At the r²SCAN+rVV10 level, tetragonal (P42/nmc) Hf0.5Zr0.5O2 (clamped to the polar phase's (101) plane at 0% biaxial strain, in its own lowest orientation, one quasi-random Hf16Zr16O64 cell) shows an average bond length l$_{av}$ of Hf of 2.138 angstrom.

According to r2SCAN, CuAl$_2$ (110) (space group #140) (C16 structure, 16.9 Å slab, relaxed in the 1×1 cell, cut between atomic planes 1.35 Å apart, with 1 Al per cell outermost on one side and 2 Al per cell on the other, on the side cut with 2 Al per cell outermost, for the Al atom 1.36 Å below the outermost atom) has an outward relaxation relative to the bulk-terminated position of -0.05 angstrom, a lateral atomic relaxation from the bulk-truncated position of 0.00 angstrom, a q$_{Bader}$ of 1.15 e and a closest Al-Cu contact of 2.553 angstrom.

At the HSE06 on r²SCAN geometries level, As on N's site at the threading edge (a-type) dislocation in AlN (space group P63mc) (Burgers vector 1/3⟨11-20⟩, line along [0001], glide plane (1-100), core structure: 4 ring, one defect per 10.0 Å of line) (remark: the same calculation in r2SCAN missed its lab check in Si; the clean core has a lower form, which was corrected for; the core shifts or is rebuilt, so it depends on the defects' spacing) shows a segregation energy to the dislocation for charge state 0, sign chosen so that positive means attraction of 4.50 eV and a segregation energy to the dislocation for charge state +2, sign chosen so that positive means attraction of 6.74 eV.

At the HISS level, an O vacancy with added 2 F near the interface of monoclinic HfO2(001) on amorphous SiO2 (0.6 Å into the amorphous SiO2 from interface 1) (remark: one site in one model; shallow levels aren't counted) shows a most stable charge state for E$_F$ at the valence band maximum of monoclinic HfO$_2$ of 2 e and a q$_{stable}$ (E$_F$ at CBM of m-HfO$_2$) of -2 e.

At the PBEsol ΔSCF on HSE06 geometries level, an added N atom (bonded to 3 Si at 1.70 to 1.93 Å; 0.6 Å into the Si from the interface) at a regular Si-Si bond with added N (charge -1; 1.0 Å into the Si from the interface) in a stack of nitrided SiO$_2$ layer on (001)-oriented Si (remark: atoms' shifts narrowly missed their lab check; one small model of the interface) shows a N 1s BE (vs. Si VBM, calibrated to one measured peak) of 396.23 eV.

According to r2SCAN, Cr on Si's site in NiSi (space group Pnma) has a Bader charge on Cr of 0.84 e, a Cr site moment, m(Cr) of 3.36 Bohr magnetons, a V$_{rel}$ of 2.8 Å^3, a closest Cr-Ni contact of 2.41 angstrom and a closest Cr-Si contact of 2.66 angstrom.

According to r2SCAN, P segregant at the N-terminated Mo(110)/WC-type TaN(0001) coincidence interface (1 solute per 1.05 nm², 15:14 surface unit cell match, twist angle 0.4°, TaN strain 1.4% and -0.7%) (remark: not checked against measurements; an idealized interface, with no sites tried inside the TaN) has a segregation energy at the most stable site, relative to a substitutional site in bulk Mo (negative = favorable segregation) of -0.58 eV.

At the transition-state theory on ωB97M-V//r²SCAN+rVV10 level, the reaction O-H* + Si2Cl6 → O-Si(SiCl3)Cl2* + HCl (first ligand exchange; SiCl3 = trichlorosilyl) on hydroxylated wurtzite-structure ZnO(10-10) slab with 3.0 on-top OH, 3.0 bridging OH and 3.0 H$_2$O per nm² (1.34 nm² supercell) (remark: r2SCAN+rVV10 missed its lab check on barriers; a barrierless path may exist; a lower path may exist; a more strongly bound state lies off this path) shows a log10 of the rate constant in s⁻¹ from the adsorbed state at 100 °C of 8.1, a log10 of the rate constant in s⁻¹ from the adsorbed state at 200 °C of 9.1, a log10 of the rate constant in s⁻¹ from the adsorbed state at 300 °C of 9.7 and a log10 of the rate constant in s⁻¹ from the adsorbed state at 400 °C of 10.2.

According to r2SCAN, ScAl (space group Pm-3m) (remark: not checked against measurements) has a bulk ballistic G/A along [100] (T = 300 K) of 0.379 ×10¹⁵ S/m².

At the LAK on r²SCAN geometries level, InGaZnO$_4$ (space group R3m) with 1.56% Br substitution on the O sublattice (7.7×10²⁰ cm⁻³) (Ga–Zn layer-segregated crystal, periodically repeated neutral dopant, site next to 1 Ga and 3 Zn, fixed undoped r2SCAN cell, no spin–orbit coupling) (remark: the same calculation in HSE06 missed its lab check) shows an ε$_F$ − ε$_v$ of 3.043 eV, a doping-induced increase in optical bandgap of 1.073 eV, a m*$_e$,opt of 0.389 m_e and an unscreened free-carrier plasma energy of 1.65 eV.

According to r²SCAN+rVV10, the reaction Cu* + Cl* + PEt3(g) → Cu vacancy + CuCl(PEt3)(g) at a top Cu atom (originally bonded to 3 Cl) on CuCl (110) (1.60 nm² supercell) (remark: not checked against measurements; the whole slab distorted, so it may not be the real surface) has an overall energy of reaction per atom etched of 0.27 eV.

According to DD-r²SCAN, a pair made of a substitutional S atom and a substitutional N atom (SSi–NSi) in diamond cubic Si (space group #227) (spin state with total moment 0 μB for defect charge +1 and 1 μB for defect charge 0) (remark: depends on the cell's size) has a (+1/0) charge transition level above the VBM of 1.00 eV and a (+1/0) charge transition level below the CBM of 0.15 eV.

According to r²SCAN+rVV10, a shorted capacitor of tetragonal (P4mm) BaTiO3 (001) on SrO-ended SrRuO3(001) and under TiN(001) (17 cation planes thick, ending in TiO2, cubic perovskite SrRuO3 and rock-salt TiN strained to fit the film, abrupt single-domain model, polarized away from the top interface, reached by spontaneous reversal from the opposite polarity, at the interface that the polarization points toward) (remark: not checked against measurements; the top electrode is strained by up to 6.1%) has an areal number density of film Ti to electrode Sr contacts of 25.4 per nm², a shortest contact distance between film Ti and electrode Sr atoms of 3.41 angstrom, an average length of interfacial contacts between Ti atoms of the film and Sr atoms of the electrode of 3.41 angstrom, an areal number density of film Ba to electrode Sr contacts of 6.4 per nm², a shortest contact distance between film Ba and electrode Sr atoms of 4.00 angstrom and an average length of interfacial contacts between Ba atoms of the film and Sr atoms of the electrode of 4.00 angstrom.

According to HSE06, an Al atom (bonded to 1 H at 1.75 Å and 4 N at 1.93 to 2.00 Å; bonded to the added H; 3.2 Å into the Al0.25Ga0.75N from the interface at the metal face (0001) of Al0.25Ga0.75N) at interstitial H (charge -1; 2.6 Å into the Al0.25Ga0.75N from the interface at the metal face (0001) of Al0.25Ga0.75N) in a stack of Al$_{0.25}$Ga$_{0.75}$N with Si$_3$N$_4$ films on its polar faces (remark: one small model of the interface) has an IAO-derived net atomic charge q(Al) in the ground state of 1.03 e.

At the PBE0-D3(BJ)//ωB97X-D3(BJ) (ωB97X-V for some structures) level, Co(CH$_2$CHCH$_2$)(CO)$_3$ + SiCl$_4$ → CoCl(CO)$_3$ + SiCl$_3$CH$_2$CHCH$_2$ (gas-phase ligand exchange) (remark: not checked against measurements) shows an enthalpy of the singlet transition state for step 2 of 2 relative to the separated reactants at 298 K of 175.7 kJ mol⁻¹.

According to r²SCAN+rVV10 on r²SCAN geometries, a single La interstitial in densified amorphous SiO$_2$ (ensemble mean over amorphous models, lowest-energy site in each) (remark: not checked against measurements; the glass is a bond-switching model) has a (+3/+1) charge transition level above the VBM of 2.63 eV and a (+1/0) charge transition level above the VBM of 5.04 eV.

At the r2SCAN level, an extra Mo atom in amorphous SiOₓ with x = 1.75 (charge 0, mean over cells' lowest sites) (remark: the glass is a bond-switching model) shows a net spin moment of 4 Bohr magnetons.

At the r2SCAN level, diffusion of B on interstitial sites along the (011) twin boundary in TiSi$_2$ of C54 type (a, b, c in order of increasing length) (remark: not checked against measurements) shows a migration barrier E$_m$, [100] direction of 1.82 eV, a migration barrier E$_m$, [01-1] direction of 1.60 eV, an excess migration barrier over bulk for the easiest direction of -0.10 eV and a migration barrier in the easiest direction minus the bulk's, plus the segregation energy of -0.19 eV.

According to optB88-vdW//rev-vdW-DF2, Zr(cyclo[CCHCHCHCH])(N(CH3)2)3 adsorbed on Al-terminated D023-ZrAl3(110) (remark: the same calculation in rev-vdW-DF2 missed its lab check) has an E$_f$ (vs. Zr(s), CH$_4$(g), NH$_3$(g), H$_2$(g)) of 6.86 eV.

According to r2SCAN, cubic ZnS (F-43m) with I/(I+S) = 3.12% (8.0×10²⁰ cm⁻³) (neutral dopants arranged periodically, fixed undoped r2SCAN cell, without spin-orbit interaction) (remark: not checked against measurements; the sampled k-points may miss some valleys) has a Fermi level position above the CBM (pristine host, same electron density, compensating jellium) of 1.013 eV.

According to r²SCAN+rVV10, HfO$_2$:Ca,Ta (3.12 and 6.25 cat%, respectively) in the monoclinic P21/c phase (fully relaxed Hf$_{29}$Ta$_2$CaO$_{64}$ supercell, one special quasi-random structure) has a Bader charge of Ta (average) of 3.04 e, a Bader charge of Hf (average) of 2.72 e, a Bader charge of Ca (average) of 1.57 e and a Bader charge of O (average) of -1.35 e.

At the rev-vdW-DF2 level, the band of the bend of NH bonded to two Si (mixed with the antisymmetric Si-N stretch of NH bonded to two Si; 2 modes per cell) at the reacting site after the step O-H* + HfCl4 → O-HfCl3* + HCl on β-phase Si$_3$N$_4$ (0001) surface with areal densities of 6.0 OH/nm² and 6.0 NH/nm² (1.5 nm² surface cell) (remark: not checked against measurements; the product may have lower forms) shows an IR band intensity per simulation cell (electric field along the surface normal) of 22 km/mol.

At the transition-state theory on rev-vdW-DF2//r²SCAN+rVV10 level, the reaction O-H* + ZnEt2 → O-ZnEt* + C2H6 (first ligand exchange) on hydroxylated monoclinic ZrO$_2$(-111) with 2.3 terminal OH, 2.3 bridging OH and 2.3 H$_2$O per nm² (1.33 nm² supercell) (remark: r2SCAN+rVV10 missed its lab check on barriers; other bonds change too) shows a log10 of the rate constant in s⁻¹ from the adsorbed state at 100 °C of 8.1, a log10 of the rate constant in s⁻¹ from the adsorbed state at 200 °C of 9.2, a log10 of the rate constant in s⁻¹ from the adsorbed state at 300 °C of 9.9 and a log10 of the rate constant in s⁻¹ from the adsorbed state at 400 °C of 10.4.

According to r2SCAN, an interstitial hydrogen atom at a (0001) single Shockley fault (1SSF) with (4,2) stacking in SiC (space group #186) (6H polytype, Zhdanov notation read towards the Si face, charge state +1) (remark: not checked against measurements) has a segregation energy E$_{fault}$ − E$_{far}$ for the lowest site near the polar fault's middle, with E$_{far}$ taken on the side where the guest's energy is lower of 0.000 eV.